First-principles data

PBEsol predicts that ScZrRu3Ni3 (P-4m2) (7.5 GPa) has a volumetric strain of -3.357 %.

PBEsol predicts that RuO2 (P42/mnm) (at 6 GPa) has a volumetric strain of -2.038 %.

PBE predicts that MoP (P-6m2) (at 5 GPa) has a volumetric strain of -2.189 %.

PBEsol gives Zn2PI (R3m) (at 0.5 GPa) a volumetric strain of -1.708 %.

r²SCAN predicts that ordered Sn0.5Si0.5O2 (R-3m) (8 GPa) has a volumetric strain of -5.910 %.

PBEsol gives Ti2TaCu3 (P3m1) (10 GPa) a volumetric strain of -6.190 %.

r²SCAN gives Zr5TaC4 (P3m1) (at 1.5 GPa) a volumetric strain of -1.030 %.

r2SCAN+rVV10 predicts that GaBNP (P3m1) (4 GPa) has a volumetric strain of -6.738 %.

PBE predicts that CSi3 (P-4m2) (9 GPa) has a volumetric strain of -6.217 %.

PBE predicts that NiAs-type molybdenum mononitride (P63/mmc) (10 GPa) has a volumetric strain of -2.678 %.

PBEsol gives WCrCN (I-4m2) (6 GPa) a volumetric strain of -1.772 %.

r2SCAN+rVV10 predicts that rhenium hexachloride (R-3) (6 GPa) has a volumetric strain of -15.36 %.

r²SCAN predicts that Hf2WSiC4 (P3m1) (at 2 GPa) has a volumetric strain of -1.047 %.

PBE predicts that RbInZr2O6 (I-42m) (4 GPa) has a volumetric strain of -2.559 %.

PBE gives Ti2CO2 (I-4m2) (at 2 GPa) a volumetric strain of -9.091 %.

PBE gives ordered Ta0.2Nb0.8N (R-3m) (12 GPa) a volumetric strain of -3.503 %.

PBEsol predicts that Al8AsP3Sb4 (R3m) (3 GPa) has a volumetric strain of -4.171 %.

LDA gives Cs2PbSnI6 (P4/m) (4 GPa) a volumetric strain of -13.02 %.

PBE predicts that Sr2TiNbO6 (P4/mmm) (at 8 GPa) has a volumetric strain of -4.175 %.

PBE+D3(BJ) gives SnZnO2 (P4mm) (4 GPa) a volumetric strain of -11.67 %.

PBE predicts that ordered Ga0.75Al0.25As (P3m1) (3 GPa) has a volumetric strain of -4.168 %.

PBEsol predicts that GeSb2Se2Te2 (R-3m) (at 3 GPa) has a volumetric strain of -4.602 %.

PBE gives tetragonal zirconium dioxide (4 GPa) a volumetric strain of -2.328 %.

PBEsol gives nickeline (nickel arsenide) (7.5 GPa) a volumetric strain of -4.268 %.

PBEsol predicts that rhombohedral bismuth ferrite (R3c) (7.5 GPa) has a volumetric strain of -5.750 %.

PBEsol gives HfTaN2 (P-6m2) (at 2 GPa) a volumetric strain of -0.612 %.

PBEsol predicts that ScZnAlC2 (P-4m2) (3 GPa) has a volumetric strain of -2.253 %.

PBE+D3(BJ) gives GeSc2Se2Te2 (R3m) (3 GPa) a volumetric strain of -8.550 %.

PBEsol predicts that Be2RuPt (P4/mmm) (2 GPa) has a volumetric strain of -0.818 %.

PBE gives La2ScAlO6 (P4/mmm) (at 2 GPa) a volumetric strain of -1.118 %.

PBEsol predicts that TiTa2Co9 (P4/mmm) (at 5 GPa) has a volumetric strain of -1.815 %.

PBE gives Cd6S3Se2Te (P4/mmm) (4 GPa) a volumetric strain of -5.489 %.